Calculated properties

When a single Cl adatom on clean AlN(10$\bar{1}$0) is calculated with rev-vdW-DF2 (remark: the same calculation in r2SCAN+rVV10 missed its lab check on barriers), the hopping diffusion barrier E$_{hop}$ along the next-easiest direction after the easiest is 1.502 eV.
When a single Co atom adsorbed on bare Si(100) in the p(2×2) asymmetric-dimer reconstruction is calculated with PBEsol (remark: the same calculation in r2SCAN+rVV10 missed its lab check on barriers; the adatom is metastable, as it's lower once it enters or rearranges the surface; it may sink or react before it hops; it lies within the top layers, so is no ordinary adatom; probably depends on the cell's size; assumes that the spin changes freely along the path), the hopping diffusion barrier E$_{hop}$ along the next-easiest direction after the easiest is 1.680 eV.
When an individual iridium atom adsorbed on the (110) surface of copper under an equibiaxial compressive strain of 1.5% is calculated with PBEsol (remark: not checked against measurements; the adatom is metastable, as it's lower once it enters or rearranges the surface), the hopping diffusion barrier E$_{hop}$ along the next-easiest direction after the easiest is 2.680 eV and the activation energy for adatom exchange with a surface atom is 0.207 eV.
When a single Ir adatom on clean InAs(110) is calculated with PBEsol (remark: the same calculation in r2SCAN+rVV10 missed its lab check on barriers; the adatom is metastable, as it's lower once it enters or rearranges the surface; it may sink or react before it hops; it lies within the top layers, so is no ordinary adatom), the hopping diffusion barrier E$_{hop}$ along the next-easiest direction after the easiest is 2.013 eV.
When a single Mo adatom on clean GaN(10$\bar{1}$0) is calculated with r2SCAN+rVV10 (remark: this method missed its lab check on barriers; the adatom is metastable, as it's lower once it enters or rearranges the surface; assumes that the spin changes freely along the path), the hopping diffusion barrier E$_{hop}$ along the next-easiest direction after the easiest is 1.604 eV.
We ran RPBE on a Mo adatom on Co(10$\bar{1}$0) (remark: the same calculation in r2SCAN+rVV10 missed its lab check on barriers; functionals disagree on its spin) and found that its hopping diffusion barrier E$_{hop}$ along the next-easiest direction after the easiest is 1.177 eV and its activation energy for adatom exchange with a surface atom is 0.892 eV.
When one Mo adatom on a bare (010)-oriented NiSi surface (Pnma cell with its shortest axis along b) is calculated with rev-vdW-DF2 (remark: the same calculation in r2SCAN+rVV10 missed its lab check on barriers; probably depends on the cell's size; the thin slab distorts; the surface is metastable, as it has a lower form), the hopping diffusion barrier E$_{hop}$ along the next-easiest direction after the easiest is 3.002 eV.